antipolar orthorhombic (Pbca) ZrO2 with Ge on 6.25% of the cation sites, with the dopants filling adjacent cation planes in turn, normal to the polar phase's c axis, stress-free, Zr30Ge2O64 cell
functional: r²SCAN+rVV10
effective coordination number of Ge: 5.8
mean bond length of Ge: 1.954 Å
effective coordination number of Zr: 6.8
mean bond length of Zr: 2.146 Å
effective coordination number of O: 3.4
mean bond length of O: 2.129 Å

Ge-doped t-Hf<sub>0.5</sub>Zr<sub>0.5</sub>O<sub>2</sub> (P42/nmc) with 6.25% cation substitution and 1.56% of O sites vacant, the vacancies left uncompensated, stress-free, one quasi-random Hf15Zr15Ge2O63 cell
functional: r²SCAN+rVV10
remark: the tetragonal cell is distorted, and is tetragonal only on average
effective coordination number of Ge: 3.5
mean bond length of Ge: 1.863 Å
effective coordination number of Hf: 6.4
mean bond length of Hf: 2.124 Å
effective coordination number of Zr: 6.5
mean bond length of Zr: 2.141 Å

germanium-doped Hf<sub>0.25</sub>Zr<sub>0.75</sub>O<sub>2</sub>, monoclinic P21/c polymorph, 6.25% cation-site doping, stress-free, one quasi-random Zr23Hf7Ge2O64 cell
functional: r²SCAN+rVV10
effective coordination number of Ge: 5.6
mean bond length of Ge: 1.923 Å
effective coordination number of Zr: 6.5
mean bond length of Zr: 2.130 Å
effective coordination number of Hf: 6.6
mean bond length of Hf: 2.124 Å

periodic (100) heterostructure of rutile-structured TiO<sub>2</sub> and GeO<sub>2</sub>, 3 and 3 cation planes in turn, stress-free, space group P2/m
functional: r²SCAN+rVV10
remark: not checked against measurements
effective coordination number of Ge: 6
largest displacement of Ge from its ideal site: 0.09 Å
largest displacement of O from its ideal site: 0.11 Å

antipolar orthorhombic (Pbca) Hf0.5Zr0.5O2 with Ge on 6.25% of the cation sites, clamped to the polar phase's (111) plane at -3% biaxial strain, in its own lowest orientation, one quasi-random Hf15Zr15Ge2O64 cell
functional: r²SCAN+rVV10
effective coordination number of Ge: 5.8
mean bond length of Ge: 1.931 Å
effective coordination number of Hf: 6.8
mean bond length of Hf: 2.115 Å
effective coordination number of Zr: 6.7
mean bond length of Zr: 2.125 Å

polar orthorhombic (space group No. 29) ZrO<sub>2</sub> with Ge on 6.25% of cation sites and uncompensated V_O on 1.56% of the O sublattice, stress-free, one quasi-random Zr30Ge2O63 cell
functional: r²SCAN+rVV10
effective coordination number of Ge: 4.1
mean bond length of Ge: 1.948 Å
effective coordination number of Zr: 6.5
mean bond length of Zr: 2.137 Å
effective coordination number of O: 3.2
mean bond length of O: 2.123 Å

t-phase Hf<sub>0.5</sub>Zr<sub>0.5</sub>O<sub>2</sub> (space group P42/nmc) with 9.38 cation% Ge, stress-free, one quasi-random Zr15Hf14Ge3O64 cell
functional: r²SCAN+rVV10
effective coordination number of Ge: 4.0
mean bond length of Ge: 1.789 Å
effective coordination number of Hf: 6.4
mean bond length of Hf: 2.125 Å
effective coordination number of Zr: 6.4
mean bond length of Zr: 2.137 Å

Pca2₁ ZrO<sub>2</sub> with 6.25% Ge on the cation sites, stress-free, one quasi-random Zr30Ge2O64 cell
functional: r²SCAN+rVV10
effective coordination number of Ge: 5.4
mean bond length of Ge: 1.911 Å
effective coordination number of Zr: 6.5
mean bond length of Zr: 2.135 Å
effective coordination number of O: 3.2
mean bond length of O: 2.115 Å

periodic (110) heterostructure of rutile-structured TiO<sub>2</sub> and GeO<sub>2</sub>, 2 and 1 cation planes in turn, stress-free, space group Cmmm
functional: r²SCAN+rVV10
remark: not checked against measurements
effective coordination number of Ge: 6
largest displacement of Ge from its ideal site: 0.00 Å
largest displacement of O from its ideal site: 0.06 Å

rutile TiO2 with 1 Ge for Ti in 8 formula units, (101) film clamped to the lattice of SnO2, space group P1
functional: r²SCAN+rVV10
remark: not checked against measurements
effective coordination number of Ge: 5.5
largest displacement of Ge from its ideal site: 0.11 Å
largest displacement of O from its ideal site: 0.12 Å

Gd–Ge co-doped polar o-phase Hf<sub>0.5</sub>Zr<sub>0.5</sub>O<sub>2</sub> (Pca2_1) with Gd on 6.25% and Ge on 3.12% of cation sites, compensated by vacancies on 1.56% of O sites, stress-free, one quasi-random Zr15Hf14Gd2GeO63 cell
functional: r²SCAN+rVV10
effective coordination number of Ge: 4.0
mean bond length of Ge: 1.809 Å
effective coordination number of O: 3.2
mean bond length of O: 2.121 Å

Ge-substituted Pbca ZrO<sub>2</sub> (antipolar orthorhombic), Ge/(all cations) = 3.12%, stress-free, one quasi-random Zr31GeO64 cell
functional: r²SCAN+rVV10
effective coordination number of Ge: 5.8
mean bond length of Ge: 1.956 Å
effective coordination number of Zr: 6.8
mean bond length of Zr: 2.148 Å
effective coordination number of O: 3.4
mean bond length of O: 2.138 Å

ZrO<sub>2</sub>:Ge (space group P42/nmc, 12.5 at.% Ge on a cation basis, dopants successively filling neighboring cation planes ⊥ the polar phase's a axis), stress-free, Zr28Ge4O64 cell
functional: r²SCAN+rVV10
effective coordination number of Ge: 4.7
mean bond length of Ge: 1.849 Å
effective coordination number of Zr: 6.6
mean bond length of Zr: 2.145 Å
effective coordination number of O: 3.0
mean bond length of O: 2.084 Å

t-phase HfO<sub>2</sub> (space group P42/nmc) with 18.8 cation% Ge, stress-free, one quasi-random Hf26Ge6O64 cell
functional: r²SCAN+rVV10
remark: the tetragonal cell is distorted, and is tetragonal only on average
effective coordination number of Ge: 4.8
mean bond length of Ge: 1.851 Å
effective coordination number of Hf: 6.2
mean bond length of Hf: 2.111 Å
effective coordination number of O: 2.7
mean bond length of O: 2.036 Å

monoclinic (P21/c) ZrO2 with Ge on 3.12% of the cation sites and uncompensated vacancies on 3.12% of the O sites, stress-free, one quasi-random Zr31GeO62 cell
functional: r²SCAN+rVV10
effective coordination number of Ge: 2.0
mean bond length of Ge: 1.910 Å
effective coordination number of Zr: 6.6
mean bond length of Zr: 2.138 Å
effective coordination number of O: 3.4
mean bond length of O: 2.136 Å

rutile-type TiO<sub>2</sub> with 1 Ge substituted for Ti per 8 formula units, stress-free, space group C2/m
functional: r²SCAN+rVV10
remark: not checked against measurements
effective coordination number of Ge: 6
largest displacement of Ge from its ideal site: 0.00 Å
largest displacement of O from its ideal site: 0.06 Å